DFT results

ZrHfO4 [Pc], pair made of a Sc atom occupying a Hf lattice site and a N atom occupying an O lattice site (Sc_Hf–N_O), polar orthorhombic phase, Hf and Zr in alternate (001) planes, charge +1, spin 1/2, on the O site with 2 Hf and 1 Zr at a mean 2.11 Å, about C1 symmetry, nucleus: Zr with 7 O at 2.04 to 2.44 Å, 3.25 Å from the atom with the most spin by HSE06 hybrid DFT → quadrupole coupling eQVzz/h of ⁹¹Zr -58.2 MHz, field-gradient asymmetry η 0.19, net spin on the atom (in its Voronoi cell) 0.008 electrons, net s spin on the atom (in its PAW sphere) 0.002 electrons, net p spin on the atom (in its PAW sphere) 0.001 electrons, net d spin on the atom (in its PAW sphere) 0.004 electrons